DFT results

Crystal	Symmetry	Theory	Result
orthorhombic Al<sub>6</sub>CaMn<sub>4</sub>Si<sub>2</sub>	Immm	r2SCAN	mass per unit volume 4.06 g/cm^3; energy above the convex hull of competing phases 53 meV/atom; cohesive energy per atom 3.82 eV/atom; electronic DOS g(E<sub>F</sub>) 0.38 per eV per atom
monoclinic Hf<sub>3</sub>O<sub>7</sub>	C2/m	r2SCAN+rVV10	mass per unit volume 9.23 g/cm^3; energy above the convex hull of competing phases 55 meV/atom; cohesive energy per atom 7.43 eV/atom
CuCoIn2Se5	Pm	r2SCAN+rVV10	mass per unit volume 5.73 g/cm^3; energy above the convex hull of competing phases 59 meV/atom; cohesive energy per atom 3.57 eV/atom; electronic DOS g(E<sub>F</sub>) 0.39 per eV per atom
orthorhombic Nb<sub>2</sub>S<sub>4</sub>V	Pmma	r2SCAN	mass per unit volume 5.02 g/cm^3; energy above the convex hull of competing phases -10 meV/atom; cohesive energy per atom 5.56 eV/atom
orthorhombic Ca<sub>2</sub>Se<sub>4</sub>Ti	Pbca	r2SCAN	mass per unit volume 4.11 g/cm^3; energy above the convex hull of competing phases 136 meV/atom; cohesive energy per atom 4.46 eV/atom
Fe8Rh3Pd	P4/nmm	r2SCAN	mass per unit volume 9.24 g/cm^3; energy above the convex hull of competing phases 7 meV/atom; cohesive energy per atom 4.98 eV/atom; electronic DOS g(E<sub>F</sub>) 0.47 per eV per atom
orthorhombic GaO<sub>6</sub>Ti<sub>3</sub>	Cmmm	r2SCAN+U	mass per unit volume 4.09 g/cm^3; energy above the convex hull of competing phases 53 meV/atom; electronic DOS g(E<sub>F</sub>) 0.10 per eV per atom
orthorhombic MgMn<sub>2</sub>MoO<sub>6</sub>	Pna2<sub>1</sub>	r2SCAN+U	mass per unit volume 4.71 g/cm^3
orthorhombic BFeGa	Cmmm	r2SCAN	mass per unit volume 6.87 g/cm^3; energy above the convex hull of competing phases 30 meV/atom; cohesive energy per atom 4.71 eV/atom; electronic DOS g(E<sub>F</sub>) 0.21 per eV per atom
orthorhombic FeMg<sub>14</sub>O<sub>16</sub>Zn	Pmmm	r2SCAN+U	mass per unit volume 3.96 g/cm^3; energy above the convex hull of competing phases 10 meV/atom
YMnC2	Cmcm	r2SCAN	mass per unit volume 5.74 g/cm^3; energy above the convex hull of competing phases 10 meV/atom; cohesive energy per atom 5.99 eV/atom; electronic DOS g(E<sub>F</sub>) 0.18 per eV per atom
tetragonal As<sub>3</sub>Hf<sub>2</sub>Si	P-4m2	r2SCAN	mass per unit volume 9.33 g/cm^3; energy above the convex hull of competing phases 11 meV/atom; cohesive energy per atom 5.13 eV/atom; electronic DOS g(E<sub>F</sub>) 0.27 per eV per atom